First-principles data

[SevenNet-0 (machine-learned potential)] Mg2CdSnTe4 (space group P2/m): incompressibility = 47 GPa